First-principles data

Compound & Symmetry & Case & Functional & Remark & Electron affinity [eV] & lab value \\
\hline
In3As2Sb & P3m1 & (11-20) surface, 6.6 Å film & DFT (PBEsol) & - & 4.5 & - \\
PbAs$_{2}$O$_{6}$(11$\bar{2}$0) surface & P$\bar{3}$1m & thickness t = 10.0 Å & DFT (PBEsol) & - & 4.5 & - \\
chalcopyrite CuInS2 & I-42d & (110) surface, 9.7 Å film & DFT (r2SCAN) & - & 4.3 & CuInS2 (chalcopyrite, I-42d): electron affinity 4.04 eV \\
NaCl-type TlI(001) surface & - & thickness t = 3.6 Å & SCAN & - & 2.6 & TlI (Cmcm): electron affinity 3 eV \\
ordered Ga$_{0.8}$Al$_{0.2}$P & - & (100)-oriented slab, slab thickness ca. 9 Å, Miller indices {310} referred to the underlying cubic lattice & PBE0@PBE & - & 2.8 & - \\
GeSb2Se2Te2 & - & sheet & optB88-vdW & doubtful & 5.7 & - \\
Pb$_{3}$SnSe$_{2}$Te$_{2}$(100) surface & C2/m & thickness t = 14.4 Å & DFT (PBEsol) & - & 3.7 & - \\
ordered W$_{0.5}$Mo$_{0.5}$STe & Cm & 2D sheet, 3-layer & r2SCAN+D3(BJ) & - & 3.9 & - \\